Simulation summary

1. tetragonal Sc$_3$N in I4/mmm, tetragonal: DFT (r2SCAN) formation energy -1.05 eV/atom
2. low-temperature V$_3$O$_5$: r2SCAN+U calculated least direct gap 0.62 eV [observed: optical gap 0.62 eV (298 K)]
3. orthorhombic Pd$_2$ZrO$_6$ in Pca2$_1$, orthorhombic, no spin: r2SCAN+U formation energy -1.61 eV/atom
4. InGa3S6 in Pnma: r2SCAN+rVV10 magnetic moment 0.00 μB/atom
5. monoclinic Mg$_2$Ti(CN$_2$)N$_2$ in C2/c, monoclinic: r2SCAN+rVV10 magnetic moment 0.00 μB/atom
6. HfZrPd6 in R-3m: the RPA on formation and cohesion (on r2SCAN's orbitals) cohesive energy by the RPA 5.10 eV per atom
7. orthorhombic Ni$_2$Al$_2$O$_5$ in Pmma, orthorhombic: r2SCAN+U density 4.93 g/cm³, energy above competing phases 21 meV/atom
8. orthorhombic AlSi$_6$ in Amm2, orthorhombic: DFT (r2SCAN) volume 19.5 Å³/atom
9. tetragonal SrCa$_2$Fe$_2$O$_5$Cl$_2$ in I4/mmm, tetragonal: DFT (r2SCAN) largest atomic moment 3.62 μB, magnetisation 0.00 T, lead of parallel spins over the best other order -378 meV per magnetic atom
10. orthorhombic Mg$_3$WP$_4$ in Pca2$_1$, orthorhombic: r2SCAN+rVV10 volume 17.4 Å³/atom
11. tetragonal AlVO$_4$ in I$\bar{4}$, tetragonal: G0W0 with the Bethe-Salpeter equation (from r2SCAN) (remark: estimated for the indirect exciton, with the direct one at 3.75 eV) calculated optical gap by G0W0 and the Bethe-Salpeter equation 3.56 eV
12. MgCdGe2P4 in Pc: hybrid DFT (HSE06) volume 22.3 Å³/atom